With rev-vdW-DF2, we obtain for BC adsorbed on Al-terminated θ-CuAl2(001) a closest B(ads)–Al(surf) contact of 2.14 Å, a closest C(ads)–Al(surf) contact of 2.02 Å and an intramolecular B–C bond length of the adsorbed species of 1.42 Å.

Calculations on BC adsorbed on the (110) facet of Al3Ti with Al as the terminating layer with rev-vdW-DF2 yield a closest B(ads)–Al(surf) contact of 2.07 Å, a closest B(ads)–Ti(surf) contact of 2.43 Å, a closest C(ads)–Al(surf) contact of 1.99 Å, a closest C(ads)–Ti(surf) contact of 2.17 Å and an intramolecular B–C bond length of the adsorbed species of 1.53 Å.

Calculations on BC adsorbed on the (110) facet of Al3Ta with Al as the terminating layer with rev-vdW-DF2 yield a closest B(ads)–Al(surf) contact of 2.10 Å, a closest B(ads)–Ta(surf) contact of 2.39 Å, a closest C(ads)–Al(surf) contact of 1.96 Å, a closest C(ads)–Ta(surf) contact of 2.48 Å and an intramolecular B–C bond length of the adsorbed species of 1.46 Å.